{"formula": "H₂O + In(OH)₂(NHInF₂(H₂O))(H₂O) → In(OH)₂(NH₂)(H₂O) + InF₂(OH)(H₂O) in aqueous solution", "case": "undissociated species, c = 1 mol/L, pure H2O as implicit solvent only", "xc": "LC-ωPBE-D3(BJ)/SMD//B3LYP-D4", "remark": "checked against only a few measurements", "Gibbs free energy change for the reaction at 25 °C [kJ/mol]": 14.4}
{"formula": "the reactant complex of the gas-phase protolysis BBr3 + CH3CH2OH → BBr2OCH2CH3 + HBr", "case": "singlet", "xc": "ωB97X-D3(BJ)", "r(H–Br) for the bond made in the reaction [Å]": 2.67, "H-Br Mayer bond order (bond formed by the reaction)": 0.03}
{"formula": "SiO₂/GaN(11̄00) stack", "case": "Ga dangling bond (backed by three N) with added H (charge +2; 0.3 Å into the amorphous SiO2 from the interface; nearest its centre are O at 1.7 Å, Ga at 1.8 Å and N at 2.0 Å) in a stack", "xc": "PBEsol on HSE06 geometries", "remark": "atoms' shifts narrowly missed their lab check; one small model of the interface; the passivant doesn't stay bonded at the defect; a bond of the stack has broken; the defect has rebonded away from its first site", "initial-state N 1s BE with the defect minus that without it, for one atom 3.1 Å from the defect center [eV]": 1.48, "initial-state O 1s BE with the defect minus that without it, for one atom 3.3 Å from the defect center [eV]": 1.19, "initial-state Si 2p BE with the defect minus that without it, for one atom 3.4 Å from the defect center [eV]": 1.08, "initial-state Ga 2p BE with the defect minus that without it, for one atom 3.5 Å from the defect center [eV]": 1.04, "initial-state Ga 2p BE with the defect minus that without it, for one atom 3.8 Å from the defect center [eV]": 1.15, "initial-state N 1s BE with the defect minus that without it, for one atom 3.9 Å from the defect center [eV]": 1.40}
{"formula": "amorphous oxide of Ga and Zn in the atomic ratio 1:5", "case": "O atom (neighbours Zn at 1.90 Å (which has 3 O), Zn at 1.92 Å (3 O), Zn at 1.97 Å (4 O), Zn at 2.08 Å (4 O); 2.61 Å from the defect) at an O vacancy (charge +2; the missing O was bonded to 1 Ga and 3 Zn; nearest metals Zn at 2.3 Å, Zn at 2.4 Å, Ga at 2.7 Å, Zn at 2.7 Å and Zn at 3.2 Å), convolved with a 1 eV broadening function, energies calibrated on the observed peak of ZnO", "xc": "r2SCAN with half a core hole", "remark": "not checked against measurements; a learned potential made the glass", "O K-edge peak absorption cross section (single peak) [Mb]": 1.34}
{"formula": "amorphous InGaZnO₄ with a low mass density of 5.24 g cm⁻³", "case": "O atom (bonded to 2 In and 1 Ga; 3.04 Å from the defect) at an O vacancy with one H 3.9 Å away (charge -1; as H on metal; the missing O was bonded to 2 In and 1 Ga; the metals nearest to the vacant site are In at 1.6 Å, In at 2.0 Å, In at 2.9 Å, In at 3.5 Å and Ga at 3.5 Å)", "xc": "HSE06 on r2SCAN geometries", "remark": "such values missed their lab check; a learned potential made the glass; metals trap two of the electrons, and in HSE06 such forms are almost never as stable as charge +1", "NQCC C_Q for ¹⁷O [MHz]": 3.78}
{"formula": "near-interface N dangling bond back-bonded to three Al atoms in Al₂O₃/Al₀.₂₅Ga₀.₇₅N(0001)", "case": "1.1 Å into the Al0.25Ga0.75N from interface 2, the N face, (000-1), of Al0.25Ga0.75N against Al2O3, total charge 0, reaction: N-H + H′2 → N-H′ + HH′", "xc": "HISS", "remark": "one path at one site in one model; not checked against measurements", "E(initial) w.r.t. isolated passivated site (q = 0) + gas-phase H₂ [eV]": 0.90, "energy of the activated complex (ref. charge-neutral passivated site alone and free H₂) [eV]": 3.14, "E_FS relative to isolated neutral passivated site + H₂(g) [eV]": 0.90}
{"formula": "β-Si₃N₄(0001) with NH₂ at 6.0 × 10¹⁴ cm⁻² and NH at 6.0 × 10¹⁴ cm⁻²", "case": "reaction N-InMe2* + N2H4 → N-InMe(NHNH2)* + CH4 (co-reactant's ligand exchange; following N-H* + InMe3 → N-InMe2* + CH4; the grafted In is bonded to one N and two NH2 of the surface), 1.50 nm² supercell", "xc": "transition-state theory on HSE06-D3(BJ)//r2SCAN+rVV10", "remark": "r2SCAN+rVV10 missed its lab check on barriers; other bonds change too", "common logarithm of the rate coefficient in s⁻¹ for reaction from the adsorbed state at T = 100 °C": -6.9, "common logarithm of the rate coefficient in s⁻¹ for reaction from the adsorbed state at T = 200 °C": -3.0, "common logarithm of the rate coefficient in s⁻¹ for reaction from the adsorbed state at T = 300 °C": -0.4, "common logarithm of the rate coefficient in s⁻¹ for reaction from the adsorbed state at T = 400 °C": 1.4}
{"formula": "amorphous phase of In-Ga-Zn-O with 10:1:1 cation stoichiometry", "case": "In atom (bonded to 5 O; to 6 O without the defect; 2.45 Å from the defect) at an O vacancy holding one H (charge +1; as H on metal; the missing O was bonded to 4 In; nearest metals In at 2.1 Å, In at 2.1 Å, In at 2.5 Å, In at 2.9 Å and Zn at 3.7 Å)", "xc": "LAK on r2SCAN geometries", "remark": "such values missed their lab check, which had only other elements; a learned potential made the glass", "QCC C_Q for In-115 [MHz]": 311}
{"formula": "(0001)-oriented wurtzite Al₀.₆₇Sc₀.₃₃N between shorted (111)-oriented platinum electrodes", "case": "8 cation planes thick, ordered alloy with zigzag chains of the rarer cation, fcc Pt strained to fit the film, abrupt single-domain model, polarized from bottom to top, with one N vacancy in the layer of cation plane 7 from the bottom, one per 55 Å², neutral cell, planes counted from the interface that the polarization points away from", "xc": "r2SCAN+rVV10", "remark": "not checked against measurements", "local cation–anion polar displacement normal to the interface at cation plane 1 [Å]": 0.42, "local cation–anion polar displacement normal to the interface at cation plane 2 [Å]": 0.49, "local cation–anion polar displacement normal to the interface at cation plane 3 [Å]": 0.49, "local cation–anion polar displacement normal to the interface at cation plane 4 [Å]": 0.49, "local cation–anion polar displacement normal to the interface at cation plane 5 [Å]": 0.48, "local cation–anion polar displacement normal to the interface at cation plane 6 [Å]": 0.48}
{"formula": "bare θ-TaN(0001), ending in Ta", "case": "O atom (in C2H3O; bonded to C, and to 3 Ta of the surface) of reacted acetic acid (split into C2H3O (on Ta), O (on Ta) and H (on Ta)), surface coverage 1.12 nm⁻²", "xc": "r2SCAN+rVV10", "remark": "the surface is metastable, as it has a lower form; other products may be lower", "internuclear distance of the oxygen-carbon bond [Å]": 1.44, "smallest r(O–Ta) to a substrate atom [Å]": 2.20, "O-Ta bond length to surface (max) [Å]": 2.25, "height z (z = 0 at the top heavy atom of the adsorbate-free surface) [Å]": 1.4}
{"formula": "CTa₂", "sg": "P3̄m1", "case": "point defect Ga_Ta, rich limits from the elemental reference phases or the onset of spontaneous vacancy formation, neglecting secondary compound phases", "xc": "r2SCAN", "remark": "not checked against measurements", "heat of solution of bulk gallium at the Ta-rich limit [eV]": 2.73, "heat of solution of bulk gallium at the C-rich limit [eV]": 1.63}
{"formula": "free-standing graphene with a four-atom hole (one C and its three neighbours)", "case": "in a periodic sheet of 68 atoms", "xc": "r2SCAN+rVV10", "remark": "the spin state depends on the k-mesh", "net magnetic moment [μ_B]": 1}